Computed values

crystal; symmetry; theory; remark; result
Ti6InGaN2; Fm-3m, no. 225; vdW-DF3-opt1; -; ΔEf -1.05 eV/atom
Ba2SrAu; P4/mmm, no. 123; LDA; -; ΔEf -0.28 eV/atom
Ba4SbP; Cmcm, no. 63; r²SCAN; -; volume per atom 39.9 Å3/atom
Cd3HgS4; Amm2; GGA-PBEsol; without LO-TO splitting; top zone-centre optical mode 295 cm^-1